First-principles data

We ran AM05 on the Y_{Sn} defect in kesterite CZTS (substituted fraction x = 1/4) and found that its substitution energy E_sub is -2.95 eV.